DD-PBE0 on HSE06 geometries run on c-boron nitride, point defect Bᵢ, charge 0, spin 1/2, about C2v symmetry, nucleus: B with 4 N at 1.52 to 1.57 Å, 4.51 Å from the atom with the most spin, mean of 4 alike finished: ¹¹B Fermi contact term A_iso = 5.28 MHz, A_dip(¹¹B) (A∥ = A_iso + 2A_dip) = 0.70 MHz, nuclear quadrupole coupling constant of ¹¹B = 0.23 MHz, spin density integrated over the atom's Voronoi cell = 0.005 electrons